Calculated properties

Formula & Space group & System & Functional & Remark & Ballistic quantum conductance at ΔE$_F$ = -0.2 eV [G₀] & Ballistic quantum conductance at ΔE$_F$ = -0.1 eV [G₀] & Ballistic quantum conductance at ΔE$_F$ = +0.1 eV [G₀] & Ballistic quantum conductance at ΔE$_F$ = +0.2 eV [G₀] \\
\hline
tetragonal Al$_3$Ru$_2$ & I4/mmm & free-standing 0.63 nm diameter [110] nanowire, 10-atom Al$_6$Ru$_4$ repeat unit, axial transport at 300 K & r²SCAN & not checked against measurements; magnetic here, unlike the bulk, perhaps spuriously & 4.62 & 3.87 & 4.03 & 5.01 \\